We ran LAK on r2SCAN geometries on an O atom (bonded to 2 In, 1 Ga and 1 Zn at 2.04 to 2.25 Å) in am-InGaZnO4 (pristine, quenched model 7) (remark: such values missed their lab check; a learned potential made the glass) and found that its quadrupole coupling C_Q of ¹⁷O is -2.37 MHz.